Computed values

Crystal & Space group & System & Theory & Remark & Tensile σ$_{ideal}$ (first true-stress peak) [GPa] & ε$_{eng}$ at peak tensile stress [%] & Solute-induced relative change in the host's ideal strength in tension [%] \\
\hline
Cu & Fm$\bar{3}$m, no. 225 & ordered alloy with Pb on 1 of 16 Cu sites, neutral Cu15Pb cell of symmetry Im-3m, in tension along [110], other stresses relaxed & RPBE & not checked against measurements; earlier instabilities weren't tested & 3.11 & 6.9 & -29.9 \\